Negative charge carriers (e⁻) in wolframite-type ScNbO$_{4}$ was studied in HSE06 with spin–orbit coupling, where its Seebeck coefficient at 300 K and a carrier concentration of 1e+18 cm⁻³ equals -622 μV/K, its Seebeck coefficient at 300 K and a carrier concentration of 1e+19 cm⁻³ equals -426 μV/K, its Seebeck coefficient at 300 K and a carrier concentration of 1e+20 cm⁻³ equals -247 μV/K and its Seebeck coefficient at 300 K and a carrier concentration of 1e+21 cm⁻³ equals -137 μV/K.

Within r²SCAN with spin–orbit coupling, AgAs$_{2}$ in P2$_{1}$/c (remark: The undoped crystal's own electrons and holes change the coefficient by 10 μV/K or more up to 10¹⁸ per cm³ at 600 K and up to 10¹⁹ at 900 K, and the second set's often at heavier doping and lower temperature too. Those values, of which some even have their sign reversed, hang on the gap, and on giving electrons and holes the same relaxation time. r2SCAN usually makes a gap too narrow. HSE06 gives these bands a gap of 0.95 eV) is found to have a relaxation-time-normalized electrical conductivity of the undoped crystal at 300 K of 4e-05 ×10¹⁸ per Ω m s, a relaxation-time-normalized electrical conductivity of the undoped crystal at 600 K of 0.033 ×10¹⁸ per Ω m s and a relaxation-time-normalized electrical conductivity of the undoped crystal at 900 K of 0.45 ×10¹⁸ per Ω m s.

ZnInF4 in P1 was studied in r2SCAN meta-GGA, where its position of the strongest Raman peak equals 203 cm⁻¹, its percentage of the total Raman spectral area in the strongest line equals 25, its Raman efficiency of the strongest peak equals 140 ×10⁻⁹ per cm per sr, its spectrally integrated Raman efficiency (all bands) equals 560 ×10⁻⁹ per cm per sr and its average electronic contribution to the dielectric constant equals 3.19.

Within r2SCAN meta-GGA, Nd$_{3}$CuGeS$_{7}$ in P6$_{3}$ is found to have a √⟨u_c²⟩ of S at 298 K of 0.092 Å and an rms vibrational amplitude of sulfur in a direction perpendicular to c at 298 K of 0.087 Å.